With B2GP-PLYP-D3(BJ)//ωB97X-D3(BJ), we obtain for gaseous SiCpF (name: (cyclopentadienyl)fluorosilicon) (remark: not checked against measurements; the ion is at best metastable) an adiabatic electron affinity (the anion is rearranged) of 0.10 eV and an anion vertical detachment energy (the anion is rearranged) of 0.86 eV.

With ωB97M-V//ωB97X-D3(BJ), we obtain for gaseous AlHF2 (name: difluorohydridoaluminium) (remark: not checked against measurements) an adiabatic electron affinity of 0.40 eV and an anion vertical detachment energy of 1.35 eV.

With r2SCAN-D4//ωB97X-D3(BJ), we obtain for gaseous Nb(SH)2 (name: bis(sulfanyl)niobium) (remark: not checked against measurements; a ground state's spin is unsure) an adiabatic electron affinity of 1.46 eV and an anion vertical detachment energy of 1.90 eV.

With PBE0-D3(BJ)//ωB97X-D3(BJ), we obtain for gaseous Ti(C5Me5)(OMe) (name: methoxo(pentamethylcyclopentadienyl)titanium) (remark: not checked against measurements; a ground state's spin is unsure; more diffuse functions might bind the anion more) an adiabatic electron affinity of 0.07 eV and an anion vertical detachment energy of 0.05 eV.

Calculations on gaseous SiF4 (name: silicon tetrafluoride) with PBE0-D3(BJ)//ωB97X-D3(BJ) (remark: this method's mean absolute error is over its lab check's limit; the ion is at best metastable) yield an adiabatic electron affinity of -0.23 eV.

With r2SCAN-D4//ωB97X-D3(BJ), we obtain for gaseous PMe2(NCO) (name: (isocyanato)dimethylphosphine) (remark: not checked against measurements; the ion is at best metastable; a dipole-bound anion wouldn't show in this basis) an adiabatic electron affinity (the anion is in loosely held pieces) of 0.11 eV.

With r2SCAN-D4//ωB97X-D3(BJ), we obtain for gaseous SbH2(NHMe) (name: dihydrido(methylamido)antimony) (remark: not checked against measurements; the ion is at best metastable) an adiabatic electron affinity of -0.15 eV and an anion vertical detachment energy of 0.77 eV.

Calculations on gaseous Rh(acac)(cod) (name: (acetylacetonato)(1,5-cyclooctadiene)rhodium) with ωB97M-V//ωB97X-D3(BJ) (remark: not checked against measurements; the ion is at best metastable) yield an adiabatic electron affinity of -0.08 eV and an anion vertical detachment energy of 0.74 eV.

Calculations on gaseous SiH2FI (name: fluoroiodosilane) with r2SCAN-D4//ωB97X-D3(BJ) (remark: not checked against measurements) yield an adiabatic electron affinity of 0.62 eV and an anion vertical detachment energy of 2.43 eV.

Calculations on gaseous InMe3(NH3) (name: amminetrimethylindium) with B2GP-PLYP-D3(BJ)//ωB97X-D3(BJ) (remark: not checked against measurements; the ion is at best metastable; a dipole-bound anion wouldn't show in this basis) yield an adiabatic electron affinity (the anion is in loosely held pieces) of -0.25 eV.

With PBE0-D3(BJ)//ωB97X-D3(BJ), we obtain for gaseous SeO2Cl2 (name: dichlorodioxoselenium) (remark: this method's mean absolute error is over its lab check's limit) an adiabatic electron affinity of 3.65 eV.

Calculations on gaseous ScCl2(PH3) (name: dichloro(phosphine)scandium) with ωB97M-V//ωB97X-D3(BJ) (remark: not checked against measurements; a ground state's spin is unsure) yield an adiabatic electron affinity of 0.66 eV.